crystal; symmetry; method; remark; maximum zone-center phonon frequency (no LO-TO splitting) [1/cm]
NaHgF3; #198; r2SCAN; without LO-TO splitting; 405
beta-hafnium molybdate; #15; r2SCAN; without LO-TO splitting; 1026
CaB3O3(OH)5·H2O; #2; r2SCAN+rVV10; without LO-TO splitting; 3748
CuCr5S8; F-43m; r2SCAN; "has imaginary modes; without LO-TO splitting"; 377